First-principles data

gaseous HfBr4, name: hafnium tetrabromide / ωB97M-V//ωB97X-D3(BJ) / Br 4p share of the orbital emptied by vertical ionization 100 % / root-mean-square radius of the orbital emptied by vertical ionization 2.6 Å